Cu (111), bare, pinacolborane adsorbed, supercell area of 0.88 nm² by transition-state theory on rev-vdW-DF2//r²SCAN+rVV10 (remark: this method missed its lab check on desorption) => Arrhenius activation energy of molecular desorption (250 °C) 0.39 eV, log10 of the rate constant of molecular desorption in s⁻¹ (150 °C) 11.9, log10 of the rate constant of molecular desorption in s⁻¹ (250 °C) 12.8
diamond cubic Si (Fd-3m), Ag on Si's site, net spin 1 μB at charge 0 and 2 μB at charge -1 by HSE06 (remark: the spin is unsure; such values missed their lab check) => emission width at 0 K (electron capture at charge 0) 0.06 eV, emission width at 0 K (hole capture at charge -1) 0.06 eV
the reaction Ru(C2H5)Cp(CO)2(g) + 7 HCOOH(g) → Ru(s) + 16 CO(g) + 12 H2(g) by CCSD(T) with measured sublimation enthalpies => reaction enthalpy at 298 K 11.06 eV
gaseous BBrI, name: bromoiodoboron by r²SCAN-D4//ωB97X-D3(BJ) => adiabatic ionization energy 7.06 eV
(010)-oriented 180° domain boundary in polar orthorhombic HfO2, space group Pca2_1, half-unit-cell shift of the polar layers, tetragonal pattern preserved, +1% biaxial strain transverse to the polar axis by r²SCAN+rVV10 (remark: not checked against measurements) => wall energy 368.9 mJ/m², barrier for the whole wall to move one step (with oxygen staying in its cation tetrahedron) 35.4 mJ/m², change in polarization across the wall (with oxygen staying in its cation tetrahedron) 101.3 μC/cm², expansion across the wall 8 pm
gaseous In(tBu)3⁺, doublet, cation of: tris(tert-butyl)indium by ωB97X-D3(BJ) => zero-point energy 9.890 eV
acac* + HCOOH* → Hacac* + HCOO* on Rh(111), Hacac: acetylacetone (enol), acac: acetylacetonate by optB88-vdW//rev-vdW-DF2 (remark: not checked against measurements) => reaction energy (each species adsorbed separately) -0.51 eV
gaseous Al(N(CH3)2)(CH3)2, 10 Pa in 100 Pa of N2 by unimolecular rate theory on PBE0-D3(BJ) (remark: the same calculation in ωB97M-V missed its lab check on main-group rates) => log10 of the total one-step unimolecular decomposition rate in s⁻¹ (100 °C) -9.3, log10 of the total one-step unimolecular decomposition rate in s⁻¹ (200 °C) -4.5, log10 of the total one-step unimolecular decomposition rate in s⁻¹ (300 °C) -1.4, log10 of the total one-step unimolecular decomposition rate in s⁻¹ (400 °C) 0.9, temperature at which the total one-step unimolecular decomposition rate reaches 0.01 s⁻¹ 275 °C
am-InGaZnO4, O vacancy holding one H (charge 0; as H on metal; the missing O was bonded to 1 In and 3 Zn; nearest metals In at 1.6 Å, Zn at 2.2 Å, Zn at 2.3 Å, Zn at 3.0 Å and In at 3.2 Å) by LAK on r²SCAN geometries (remark: not checked against measurements; a learned potential made the glass; it may ionize in a larger cell; this form is never the stable one in HSE06) => standard deviation of the whole ESR pattern from In, Ga and H hyperfine splittings 436.8 mT, standard deviation of the whole ESR pattern from In, Ga and H hyperfine splittings (without the nucleus that adds most) 20.8 mT, participation ratio of the spin (as a share of a cell of about 170 atoms) 0.046
bixbyite-phase In2O3(111) after hydroxylation, with 3.4 OH/nm² in bridging positions, Cl atom (in Cl3Hf; bonded to Hf; one of 3 alike) of the adsorbed product of the step O-H* + HfCl4 → O-HfCl3* + HCl, adsorbed at an areal density of 0.56/nm² by PBEsol ΔSCF on r²SCAN+rVV10 geometries (remark: not checked against measurements; the product may have lower forms) => core-level Cl 2p3/2 binding-energy shift (relative to Cl bonded to Hf in gaseous HfCl4) -3.03 eV
O4SiZr (I4_1/amd, tetragonal), interstitial B (B_i) diffusion, path: the lowest for long-range travel along one line, charge +3 by r²SCAN (remark: not checked against measurements) => migration barrier 0.53 eV, migration volume (positive if pressure raises the barrier) 1.8 Å³, slope of the migration barrier with tensile biaxial strain in the (001) plane -56 meV/%, slope of the migration barrier with tensile strain under uniaxial stress along [100] (minimum over orientations) -36 meV/%, slope of the migration barrier with tensile strain under uniaxial stress along [100] (maximum over orientations) -18 meV/%
third intermediate in the aqueous cleavage of the Si-N bond of Si(NH2)3-NHSiH3 (a cluster model of silicon nitride) by HF2⁻ with NH4⁺, 3 further explicit waters, etchant at 1 mol/L, its parts already together, associative path; at this point: adduct by ωB97M-V/SMD//B3LYP-D4 => Si-N Wiberg bond order (bond to the leaving group) 0.39, intrinsic atomic orbital charge on the central Si 1.76 e, intrinsic atomic orbital charge on the leaving N -0.96 e, Si-F Wiberg bond order (new bond) 0.48
amorphous Ga-Zn oxide (Ga:Zn = 2:1), O atom (bonded to 2 Ga and 1 Zn at 1.81 to 1.96 Å), defect-free, quenched sample 1 by HSE06 on r²SCAN geometries (remark: such values missed their lab check; a learned potential made the glass) => quadrupole coupling C_Q of ¹⁷O 5.40 MHz
elementary step cyclo[CCHCHCHCH]* → cyclo[CCCHCHCH]* + H* over Si-terminated PtSi(011) (lattice parameters b < a < c) by r²SCAN+rVV10//rev-vdW-DF2 (remark: not checked against measurements) => reaction energy (each species adsorbed separately) -0.05 eV
isolated neutral Ga–Pb diatomic system, lowest-energy spin-unrestricted solution found by scalar-relativistic r²SCAN => net number of unpaired spins (1.5 Å apart) 1, net number of unpaired spins (1.6 Å apart) 1, net number of unpaired spins (1.8 Å apart) 1, net number of unpaired spins (2 Å apart) 1, net number of unpaired spins (2.2 Å apart) 3, net number of unpaired spins (2.4 Å apart) 3
AlH2(Me-amd)* → AlH2* + Me-amd* over Ir(111), Me-amd: N,N'-dimethylacetamidinate by rev-vdW-DF2 (remark: this method puts whole depositions too far uphill; a bond is so stretched that an adsorbate may be little more than its pieces) => reaction energy (each species adsorbed separately) 0.41 eV
hydroxylated monoclinic ZrO2(-111), with 4.5 bridging OH per nm², reaction O-H* + Mo(NMe2)4 → O-Mo(NMe2)3* + HNMe2 (Mo(NMe2)4 = tetrakis(dimethylamido)molybdenum), 1.33 nm² cell by HSE06-D3(BJ)//r²SCAN+rVV10 (remark: r2SCAN+rVV10 missed its lab check on barriers; a lower path may exist; includes a rearrangement of the surface; its electronic state is in doubt) => activation barrier (from the adsorbed state) 0.71 eV
AlN(10-10), with one NH2 on each top Al and one H on each top N by r²SCAN ΔSCF on r²SCAN+rVV10 geometries (remark: its lab check passed, but had no case like this; its calibration, in a metal, may not carry over) => core-level Al 2p3/2 binding energy (interior line, about 6 Å deep, from the vacuum level, calibrated to one measured line) 77.44 eV
amorphous SiO2 with 1.4 × 10¹⁴ free OH groups/cm², etch step (*O)3SiF + HF(g) → (*O)2SiF2 + *OH (HF breaking the Si-O back bond), attack on the 1.65 Å bond of the Si with pre-reaction bonds to F (1.58 Å) and O (1.63, 1.63, 1.65 Å), in a cell of 1.45 nm² by transition-state theory on HSE06-D3(BJ)//r²SCAN+rVV10 (remark: r2SCAN+rVV10 missed its lab check on barriers; one patch of a glass that a learned potential made; one site of one small amorphous model; other bonds change too; the surface is metastable, as it has a lower form) => log10 of the rate of crossing the barrier in s⁻¹ (from the gas at 1 Torr, per free site, 25 °C) -10.8, log10 of the rate of crossing the barrier in s⁻¹ (from the gas at 1 Torr, per free site, 250 °C) -5.1, log10 of the rate of crossing the barrier in s⁻¹ (from the gas at 1 Torr, per free site, 600 °C) -2.1, log10 of the rate constant of crossing the barrier in s⁻¹ (from the adsorbed state, 25 °C) -9.7, log10 of the rate constant of crossing the barrier in s⁻¹ (from the adsorbed state, 250 °C) -0.3, log10 of the rate constant of crossing the barrier in s⁻¹ (from the adsorbed state, 600 °C) 4.7
GaAs (F-43m) with Mg on 1.56% of the Ga sites (3.4×10²⁰ cm⁻³), periodic array of neutral dopants, at the undoped r2SCAN lattice by r²SCAN (remark: the same calculation in HSE06 missed its lab check) => change from spin-orbit coupling in the optical effective mass (undoped host with as many holes in rigid bands) 23 %
anatase (O2Ti), Re at the Ti position (ReTi) by DD-RSH-CAM => zero phonon line (hole capture at charge +2) 2.63 eV, relaxation energy (hole capture at charge +2) 1.17 eV, mean phonon energy (hole capture at charge +2) 85 meV, lower bound on the Huang Rhys factor (hole capture at charge +2) 13.8, classical barrier to nonradiative capture (hole capture at charge +2) 0.45 eV, emission peak if radiative (hole capture at charge +2) 1.45 eV
gas-phase reaction Al(CH3CH(CH3)O)(CH3)2 + Si(NH2)4 → Al(CH3)2(NH2) + Si(NH2)3(OCH(CH3)2), second reactant: a molecular model of an amino group; surface modeled: silicon nitride by transition-state theory with Eckart tunneling on ωB97M-V//ωB97X-D3(BJ) (remark: not checked against measurements; the pair has a much lower bound form, so the molecule may stay on the site instead; overstated, as the saddle lies below the reactants) => log10 of the rate constant in cm³ molecule⁻¹ s⁻¹ (100 °C, high-pressure limit) -9.9, log10 of the rate constant in cm³ molecule⁻¹ s⁻¹ (200 °C, high-pressure limit) -11.2, log10 of the rate constant in cm³ molecule⁻¹ s⁻¹ (300 °C, high-pressure limit) -12.2, log10 of the rate constant in cm³ molecule⁻¹ s⁻¹ (400 °C, high-pressure limit) -12.8
MgCl2 surface with (10-14) orientation, reaction Mg* + 2 Cl* + HBr(g) → Mg vacancy + MgClBr(g) + HCl(g) at a top Mg atom (originally bonded to 5 Cl), cell area 1.56 nm² by r²SCAN+rVV10 (remark: this method missed its lab check on which materials etch) => overall reaction energy per atom removed 3.29 eV
amorphous Si3N4 with 4.3 NH2 and 4.3 NH per nm², reaction WF6 → WF5* + F* at a full inhibitor layer of acetic acid (bound by AcOH + NH2* → C2H3O2* + NH3; 4.3 per nm²), 1.16 nm² cell, gas at 10 Pa by transition-state theory on r²SCAN+rVV10 (remark: not checked against measurements; its edge-sharing tetrahedra may be unusually reactive; one patch of a glass that a learned potential made; the product can fall back, so it assumes a further step that takes 1 s; the slab has a lower form; with estimated vibrations) => log10 of the net rate per site in s⁻¹, ignoring competing reactions (250 °C) -3.8, log10 of the net rate per site in s⁻¹, ignoring competing reactions (400 °C) -5.7, log10 of the net rate per site in s⁻¹, ignoring competing reactions (550 °C) -6.8